{"formula": "CuAu-type GaInAs2", "case": "Vac_Ga-Te_As pair, In and Ga in alternate (001) planes (the real alloy is mostly random), charge -2, atom: As with 1 Ga at 2.43 Å and 2 In at 2.60 Å, 2.2 Å from the defect", "xc": "r2SCAN ΔSCF", "remark": "such values missed their lab check; one k-point can split like atoms by about 0.3 eV", "As 3d core-level shift relative to the perfect crystal [eV]": -0.99, "initial-state component of the arsenic 3d XPS chemical shift, referenced to the defect-free host [eV]": -0.94, "screening contribution to the As 3d binding-energy shift with respect to the pristine crystal [eV]": -0.05}
{"formula": "amorphous InGaZnO_x (In/Ga/Zn molar ratio 1/1/4)", "case": "O atom (bonded to 1 In, 1 Ga and 2 Zn at 1.87 to 2.52 Å), quenched structure 6, no defects", "xc": "r2SCAN with semicore states", "remark": "such values missed their lab check; a learned potential made the glass", "¹⁷O quadrupole coupling C_Q (eQV_zz/h) [MHz]": 1.41}